ScAu5 (P-62m), (10-10) surface, 17.3 Å film by r²SCAN+SOC => workfunction 4.72 eV
Sr2Pd (I4/mcm), (100) surface, 3.7 Å film by SCAN+rVV10 => workfunction 2.49 eV
Sc4Te4Se (C2/m), (110) surface, 7.5 Å film by SG4 => workfunction 3.73 eV
Nb$_{11}$Ta, thin (001)-oriented layer, around 15 angstroms thick, outermost niobium swapped out for tungsten by rev-vdW-DF2 => workfunction 4.24 eV
Sn$_2$RuLa$_5$, thin (010)-oriented layer, thickness ≈ 12 Å, indices referred to the ordered cell by HSE06 hybrid DFT => workfunction 2.82 eV
tetragonal CuNiCo(100) slab (P4/nmm, #129), 3.7 Å thin film by rev-vdW-DF2 => workfunction 4.68 eV
tetragonal PtRh$_2$(101) slab (I4/mmm, #139), 10.5 Å thin film by PBEsol+SOC => workfunction 4.92 eV
PtBiS (P213), (001) surface, 9.4 Å film by r2SCAN meta-GGA => workfunction 4.56 eV
Au7Ag6 (R-3m), (10-11) surface, 4.6 Å film by HSE06 hybrid DFT (remark: doubtful) => workfunction 4.80 eV
tetragonal TaTi$_2$Ge(110) slab (P4/mmm, #123), 11.7 Å thin film by DFT (PBEsol) => workfunction 4.57 eV
tetragonal Pd$_5$Rh(101) slab (P4/mmm, #123), 5.3 Å thin film by HSE06 hybrid DFT => workfunction 5.07 eV
ZrGe$_3$, thin (001)-oriented layer, approximately 10 Å thick by DFT-LDA => workfunction 4.36 eV
hexagonal Sn$_3$Pd$_3$Mg$_2$(10$\bar{1}$1) slab (P6$_3$/mcm, #193), 10.9 Å thin film by BLYP => workfunction 3.65 eV
orthorhombic Ti$_3$Sc(001) slab (Pmmn, #59), 10.4 Å thin film by HISS => workfunction 3.35 eV
Ta$_2$Se, neutral Ta vacancy (VTa) (14-fold site) in a sheet, 54-atom supercell by r2SCAN meta-GGA (remark: doubtful) => workfunction 3.79 eV
InSrP, thin (100)-oriented layer, ca. 7 Å thick, in the ordered crystal's own setting, outermost Sr sites occupied by Ca by WC => workfunction 3.89 eV
hexagonal CuCo$_5$(11$\bar{2}$0) slab (P$\bar{6}$m2, #187), 3.7 Å thin film by HSE06 hybrid DFT (remark: doubtful: the run may have ended in a false, metastable or unconverged electronic or spin state) => workfunction 4.21 eV
tetragonal Pd$_3$NbZr$_4$(110) slab (P4/mmm, #123), 7.2 Å thin film by DFT (PBEsol) => workfunction 4.07 eV
L12 Rh$_3$Nb(111) slab, 4.4 Å thin film by HSE06 hybrid DFT => workfunction 4.80 eV
tetragonal Al$_3$Rh$_2$Nb(110) slab (P4/mmm, #123), 8.3 Å thin film by r²SCAN+SOC => workfunction 4.54 eV
monoclinic GaCuMg$_4$(001) slab (C2/c, #15), 4.8 Å thin film by r2SCAN meta-GGA => workfunction 3.52 eV
tetragonal CuRhZrSi$_2$(100) slab (I$\bar{4}$m2, #119), 3.7 Å thin film by HSE06 hybrid DFT => workfunction 4.20 eV
hexagonal AuTa$_4$SiC$_2$(11$\bar{2}$0) slab (P$\bar{6}$m2, #187), 6.3 Å thin film by DFT (PBEsol) => workfunction 4.00 eV
CaZrP (P4/nmm), (100) surface, 18.5 Å film by DFT-LDA => workfunction 3.53 eV
SnGeTe$_3$, In at the Ge position (InGe) in a sheet, 1 of 6 replaced by r²SCAN+SOC => workfunction 4.98 eV
monoclinic Cu$_2$FeSc$_8$(110) slab (C2/m, #12), 8.9 Å thin film by HSE06 hybrid DFT => workfunction 3.22 eV
trigonal NbTa$_2$SiC$_4$(11$\bar{2}$0) slab (P3m1, #156), 6.6 Å thin film by HSE06 hybrid DFT => workfunction 4.07 eV
orthorhombic Ni$_2$MgH$_3$(110) slab (Cmce, #64), 6.0 Å thin film by r²SCAN+rVV10 => workfunction 4.06 eV
hexagonal MnSe(11$\bar{2}$0) slab (P6$_3$/mmc, #194), 7.5 Å thin film by r2SCAN meta-GGA (remark: not the ground state) => workfunction 4.88 eV
In$_4$RuLa, thin (001)-oriented layer, ca. 15 Å thick, in the ordered crystal's own setting, outermost In sites occupied by Ga by optB88-vdW => workfunction 3.35 eV
tetragonal Pd$_5$Fe$_3$(110) slab (P4/mmm, #123), 3.8 Å thin film by HSE06 hybrid DFT => workfunction 4.60 eV
orthorhombic Ag$_2$FeLa$_5$(010) slab (Pbam, #55), 18.3 Å thin film by AM05 => workfunction 2.30 eV